low quartz (silicon dioxide), complex of a nitrogen-on-oxygen substitution and an oxygen vacancy defect, in the lowest-energy configuration along its migration path by DFT (PBEsol) (remark: a rival form or path lies close; not checked against measurements) -> relaxation volume of the defect with charge -1, electron chemical potential at the VBM -2.4 Å³, ΔV_rel (q = -1, EF = EC) -15.0 Å³
gas-phase dissociative ionization e⁻ + InMe(NMe2) → InMe⁺ + NMe2 + 2 e⁻ by ωB97M-V//ωB97X-D3(BJ) (remark: not checked against measurements) -> thermodynamic threshold energy at 0 K 8.43 eV
first transition state in the aqueous cleavage of the Si-O bond of Si(OH)3-OHf(OH)3 (a cluster model of a silicate of Hf) by HF2⁻, 3 further explicit waters, etchant at 1 mol/L, associative path; at this point: Si-F forms and H transfer by B3LYP-D4/C-PCM -> Si–O_LG distance (LG: leaving group) 1.643 Å, magnitude of the imaginary wavenumber 170 cm^-1, forming Si–F bond distance 2.123 Å, ∠(forming bond, bond to LG) 86 °
interstitial C at the asymmetric 48.9° Σ51 (1 -4 0)/(-10 -2 7) grain boundary in bcc Mo, 123 sites prescreened with a machine-learned potential, this one at rank 77 from the most stable, 0.81 solute atoms per square nanometre by RPBE (remark: not checked against measurements) -> segregation energy relative to the most stable bulk Mo site (negative = bound) -0.70 eV
isolated Na⁰–Cu⁰ atom pair, lowest state found, head-on (180° c.m. scattering), c.m. energies by scalar-relativistic LDA (remark: not checked against measurements) -> apsis of the collision at 1000 eV 0.4254 Å, apsis of the collision at 3000 eV 0.281 Å
clean Ru(0001), ordered monolayer of the phosphonic acid C11H25O3P (R-PO(OH)2 → RPO3H* + ½ H2, R = undecyl), surface density 3.17 molecules per nm², 1 in each cell by r2SCAN+rVV10 on rev-vdW-DF2 geometries (remark: not checked against measurements) -> reaction energy per molecule relative to the uncoated surface and gas-phase molecules (negative = favorable) -3.10 eV, φ (uncoated substrate) 5.17 eV
the aqueous cleavage of the Al-O bond of AlF2(H2O)-OAl(OH)2(H2O) (a cluster model of Al2O3) by HF with H3O⁺, 3 further explicit waters, etchant at 1 mol/L, its parts already together, a path on which the metal first binds the new group by PBE0-D3(BJ)/SMD//B3LYP-D4 (remark: this method missed its lab check; the change with temperature is unreliable; the metal has fewer neighbors than in many solids, so may react far more easily than its film; the metal may hold too few waters; ωB97M-V's barriers on metals are below measured ones; forms with a further bridge, which can be much lower, were left out) -> log10 of the pseudo-first-order Eyring rate constant per bond in s⁻¹ at 80 °C and 1 mol/L preassociated etchant 7.0
initially bare Pt(110), after adsorbing 6.9 Cl per nm², reaction HCl(g) → Cl(surface) + 1/2 H2(g), 0.87 nm² cell by rev-vdW-DF2//r2SCAN+rVV10 (remark: r2SCAN+rVV10 missed its lab check; its electronic state is in doubt; r2SCAN+rVV10's magnetism here may be an artefact) -> cumulative average reaction energy up to this coverage, starting from zero -0.89 eV
SiPh(OMe)3 adsorbed on amorphous HfO2 with 6.7 OH per nm², adsorbed without dissociation, 0.42/nm² by HSE06-D3//r2SCAN+rVV10 (remark: not checked against measurements; one small patch, and a learned potential made the glass) -> adsorbate binding energy Eb (more negative = stronger binding) -1.71 eV
amorphous HfO2 on an amorphous In3GaZn2O8 substrate, mean line of the regular O atoms inside the amorphous HfO2 in a stack by PBEsol ΔSCF on HSE06 geometries (remark: one small model of the interface; includes this model's interface dipole) -> O 1s core-level shift with respect to the mean binding energy in the a-In3GaZn2O8 interior -0.12 eV
gaseous YH(NHMe)2, name: hydridobis(methylamido)yttrium by binary-encounter-Bethe (BEB) theory on Hartree-Fock orbitals with an ωB97M-V threshold (remark: not checked against measurements; Hartree-Fock's electronic state may differ from DFT's) -> total EI cross section (10 eV) 0.488 Å², total EI cross section (12 eV) 1.58 Å², total EI cross section (15 eV) 3.44 Å², total EI cross section (20 eV) 6.87 Å², total EI cross section (30 eV) 11.4 Å², total EI cross section (50 eV) 15.1 Å²
amorphous InGaZnO4 of low density (4.75 g/cm³), O atom (bonded to 2 In and 1 Zn; 3.17 Å from the defect) at interstitial H (charge -1; as H on metal; nearest metals In at 1.7 Å, Zn at 3.2 Å, Ga at 3.4 Å, Ga at 3.7 Å and Zn at 3.8 Å) by r2SCAN meta-GGA (remark: such values missed their lab check; a learned potential made the glass; usually not the lowest form at this charge) -> ¹⁷O quadrupolar coupling constant C_Q 5.14 MHz, quadrupolar asymmetry parameter ηQ 0.64
*SiCl2CH3 → *SiClCH3 + *Cl on t-MoSi2(112) (tetragonal phase, Si-terminated) by r2SCAN+rVV10//rev-vdW-DF2 (remark: the same calculation in rev-vdW-DF2 missed its lab check; no saddle, as the path falls straight to the products) -> energy of the highest point on the proposed path relative to the adsorbed reactant 0.42 eV
gas-phase oxidative addition IrCp(CO) + SiH2Cl2 → Ir(SiH2Cl)CpCl(CO) by ωB97X-D3(BJ) -> entropy of reaction at 298 K and 1 bar -186.2 J/(mol K), ΔZPVE from reactants to products 6.6 kJ/mol
Cu (copper) (Fm-3m), decohesion at a (111) layer of sulfur atoms substituting for copper, sulfur sheet concentration 4.52/nm², equivalent to 1 in every 4 primitive planar cells, neutral supercell, split at an interlayer distance of 2.06 Å by RPBE on rescaled r2SCAN geometries (remark: not checked against measurements) -> relaxed W_sep (total for the two surfaces) 1.393 J/m²
bare TiN(100), reaction HBpin → B(pin)* + H* (HBpin = pinacolborane), 1.16 nm² cell by rev-vdW-DF2//r2SCAN+rVV10 (remark: r2SCAN+rVV10 missed its lab check on barriers) -> activation energy Ea referenced to the adsorbed state 1.30 eV, transition-state energy relative to the separated reactants -0.15 eV
a shorted capacitor of tetragonal (P4mm) PbTiO3 (001) between MoO2-ended SrMoO3(001) electrodes, 17 cation planes thick, ending in PbO, cubic perovskite SrMoO3 strained to fit the film, abrupt single-domain model, planes counted from the interface that the polarization points away from by r2SCAN+rVV10 (remark: not checked against measurements) -> layer-resolved out-of-plane cation–anion polar shift (cation layer 13) 0.26 Å, layer-resolved out-of-plane cation–anion polar shift (cation layer 14) 0.17 Å, layer-resolved out-of-plane cation–anion polar shift (cation layer 15) 0.16 Å, layer-resolved out-of-plane cation–anion polar shift (cation layer 16) 0.08 Å, layer-resolved out-of-plane cation–anion polar shift (cation layer 17) -0.01 Å
gaseous Si2H6O (SMILES [SiH3]O[SiH3]), from the crystal with space group P212121, 4 formula units per primitive cell by rev-vdW-DF2 -> magnitude of the molecular dipole 0.30 D, lowest harmonic vibrational frequency 29 cm^-1, average Si-O bond distance 1.647 Å
RuAl (Pm-3m), Si on Al's site, rich limits set by the pure elements or spontaneous vacancies, ignoring other compounds by r2SCAN meta-GGA (remark: not checked against measurements) -> defect formation energy of dissolved Si, Ru-rich chemical potentials, bulk Si reference -1.82 eV, defect formation energy of dissolved Si, Al-rich chemical potentials, bulk Si reference -0.40 eV
isolated S⁰–Cu⁰ atom pair, lowest electronic state found, relative to the separated-atom limit by scalar-relativistic MP2 (remark: not checked against measurements) -> two-body interaction energy at 1.2 Å separation 21.42 eV, two-body interaction energy at 1.3 Å separation 12.20 eV, two-body interaction energy at 1.4 Å separation 6.119 eV, two-body interaction energy at 1.5 Å separation 2.187 eV, two-body interaction energy at 1.6 Å separation -0.245 eV, two-body interaction energy at 1.8 Å separation -2.440 eV
a-In–Ga–Zn–O with cation ratio In:Ga:Zn = 4:2:3, Ga atom (with a share of the trapped electrons; neighbours O at 1.89, 1.92 and 1.92 Å; nearest metal Zn at 2.53 Å; 1.62 Å from the defect) at an O vacancy (charge 0; the missing O was bonded to 1 In, 1 Ga and 1 Zn; nearest metals Ga at 1.6 Å, Zn at 1.7 Å, In at 2.3 Å, In at 3.0 Å and Zn at 3.1 Å) by LAK on r2SCAN geometries (remark: such values missed their lab check; a learned potential made the glass) -> ⁷¹Ga quadrupole coupling C_Q (eQV_zz/h) -18.1 MHz, quadrupolar asymmetry parameter ηQ 0.70
shorted metal-ferroelectric-metal structure of Pca2_1 Hf0.5Zr0.5O2(111) with Ru(0001) as top and bottom electrodes, 6 cation planes thick, ordered alloy, hcp Ru strained to fit the film, abrupt single-domain model, polarization counted from cubic fluorite, with Y in place of all the outermost cations and 1/2 O removed for each outermost cation at its top interface, polarized toward the top interface by RPBE on r2SCAN+rVV10 geometries (remark: not checked against measurements) -> change in conduction band offset at the top electrode relative to the stoichiometric interface 0.05 eV
Si(100)-(2×1):H (one H per dimer atom), reaction Si-H* + SiH3(NSi2H6) → Si-NSi2H6* + SiH4 (ligand's swap with surface hydrogen), 1.18 nm² surface cell by r2SCAN+rVV10 (remark: the saddle covers only part of the step; so low a frequency is only rough) -> lower bound on the magnitude of the unstable-mode frequency at the transition state 46 cm^-1
Y-on-Hf substitutional defect at a head-to-tail 90° domain wall parallel to (011) in polar o-phase (Pca21) HfO2, twin domains related by (a,c,b), b and c interchanged, defect charge -1, site (0.5, 0.5, 0) of the nonpolar parent cell, 74 Å² of wall per defect by r2SCAN+rVV10 (remark: not checked against measurements; the periodic cell distorts the wall's potential step; uncorrected for its images' field, which can attract the wall) -> magnitude of ΔE between the domains on either side of the wall 0.023 eV